Computed values

PBEsol gives MnCo8 (I4/mmm) an average transport spin polarization P (phonon scattering only) of 84 %, a max. current spin polarization P_max over all directions (e–ph scattering only) of 87 %, a magnitude of the mean phonon-limited current spin polarization of 84 % and a phonon-limited resistivity along the most conductive direction at 300 K of 7.71 μΩ cm. PBEsol predicts that MnFe4SiB2 (I4/mcm) has an average transport spin polarization P (phonon scattering only) of 48 %, a max. current spin polarization P_max over all directions (e–ph scattering only) of 52 %, a magnitude of the mean phonon-limited current spin polarization of 48 % and a phonon-limited resistivity along the most conductive direction at 300 K of 58.33 μΩ cm. PBEsol gives FePt8 (I4/mmm) an average transport spin polarization P (phonon scattering only) of 30 %, a max. current spin polarization P_max over all directions (e–ph scattering only) of 31 %, a magnitude of the mean phonon-limited current spin polarization of 30 % and a phonon-limited resistivity along the most conductive direction at 300 K of 8.73 μΩ cm. PBEsol predicts that tetragonal triiron boride (I-4) (remark: relaxed again into space group I-42m) has an average transport spin polarization P (phonon scattering only) of 27 %, a max. current spin polarization P_max over all directions (e–ph scattering only) of 40 %, a magnitude of the mean phonon-limited current spin polarization of 27 % and a phonon-limited resistivity along the most conductive direction at 300 K of 57.93 μΩ cm. PBEsol gives Co7Ge (Pmm2) an average transport spin polarization P (phonon scattering only) of 91 %, a max. current spin polarization P_max over all directions (e–ph scattering only) of 93 %, a magnitude of the mean phonon-limited current spin polarization of 91 % and a phonon-limited resistivity along the most conductive direction at 300 K of 10.68 μΩ cm. PBEsol predicts that Fe4Ir (I4/m) has an average transport spin polarization P (phonon scattering only) of 47 %, a max. current spin polarization P_max over all directions (e–ph scattering only) of 48 %, a magnitude of the mean phonon-limited current spin polarization of 47 % and a phonon-limited resistivity along the most conductive direction at 300 K of 14.31 μΩ cm. PBEsol gives TiMn2Ga5 (I4/mmm) an average transport spin polarization P (phonon scattering only) of -30 %, a max. current spin polarization P_max over all directions (e–ph scattering only) of 43 %, a magnitude of the mean phonon-limited current spin polarization of 30 % and a phonon-limited resistivity along the most conductive direction at 300 K of 24.56 μΩ cm. PBEsol predicts that hcp cobalt has an average transport spin polarization P (phonon scattering only) of 85 %, a max. current spin polarization P_max over all directions (e–ph scattering only) of 89 %, a magnitude of the mean phonon-limited current spin polarization of 85 % and a phonon-limited resistivity along the most conductive direction at 300 K of 2.36 μΩ cm. PBEsol predicts that antiperovskite Co3ZnN has an average transport spin polarization P (phonon scattering only) of -43 %, a max. current spin polarization P_max over all directions (e–ph scattering only) of 43 %, a magnitude of the mean phonon-limited current spin polarization of 43 % and a phonon-limited resistivity along the most conductive direction at 300 K of 38.03 μΩ cm. PBEsol predicts that YFe6Ga6 (Immm) has an average transport spin polarization P (phonon scattering only) of 57 %, a max. current spin polarization P_max over all directions (e–ph scattering only) of 77 %, a magnitude of the mean phonon-limited current spin polarization of 57 % and a phonon-limited resistivity along the most conductive direction at 300 K of 11.66 μΩ cm. PBEsol predicts that FePt2 (I4/mmm) has an average transport spin polarization P (phonon scattering only) of 67 %, a max. current spin polarization P_max over all directions (e–ph scattering only) of 84 %, a magnitude of the mean phonon-limited current spin polarization of 67 % and a phonon-limited resistivity along the most conductive direction at 300 K of 3.85 μΩ cm. PBEsol predicts that Ni5Ir (C2/m) has an average transport spin polarization P (phonon scattering only) of 52 %, a max. current spin polarization P_max over all directions (e–ph scattering only) of 58 %, a magnitude of the mean phonon-limited current spin polarization of 52 % and a phonon-limited resistivity along the most conductive direction at 300 K of 11.54 μΩ cm. PBEsol predicts that Fe5Pd7 (C2/m) has an average transport spin polarization P (phonon scattering only) of 95 %, a max. current spin polarization P_max over all directions (e–ph scattering only) of 97 %, a magnitude of the mean phonon-limited current spin polarization of 95 % and a phonon-limited resistivity along the most conductive direction at 300 K of 2.83 μΩ cm. PBEsol gives Fe5B6 (Cmmm) an average transport spin polarization P (phonon scattering only) of 38 %, a max. current spin polarization P_max over all directions (e–ph scattering only) of 53 %, a magnitude of the mean phonon-limited current spin polarization of 38 % and a phonon-limited resistivity along the most conductive direction at 300 K of 34.21 μΩ cm. PBEsol predicts that MnFe6Co2 (C2/m) has an average transport spin polarization P (phonon scattering only) of -2 %, a max. current spin polarization P_max over all directions (e–ph scattering only) of 15 %, a magnitude of the mean phonon-limited current spin polarization of 2 % and a phonon-limited resistivity along the most conductive direction at 300 K of 16.48 μΩ cm. PBEsol predicts that FeCo3Ge (Cmcm) has an average transport spin polarization P (phonon scattering only) of 95 %, a max. current spin polarization P_max over all directions (e–ph scattering only) of 99 %, a magnitude of the mean phonon-limited current spin polarization of 95 % and a phonon-limited resistivity along the most conductive direction at 300 K of 8.63 μΩ cm.